Computed values

When initially bare α-Al2O3(1-102), after replacing 8.2 O per nm² by S (surface unit cell of 1.22 nm²) is calculated with r2SCAN+rVV10 (remark: a rebuilt layer, which a real surface needn't reach), the mean Bader charge per added sulfur atom bonded to 2 Al is -1.52 e and the mean S-Al bond distance for added S coordinated to 2 Al is 2.193 Å.

We ran r2SCAN+rVV10 on H-passivated 4H-SiC(0001), one H per surface Si, after H→Br exchange of 12.2 atoms per nm² (surface unit cell of 0.98 nm²) (remark: a rebuilt layer, which a real surface needn't reach; on the hexagonally stacked one of this polytype's two terraces) and found that its mean Bader charge per added bromine atom bonded to 1 Si is -0.70 e and its mean Br-Si bond distance for added Br coordinated to 1 Si is 2.175 Å.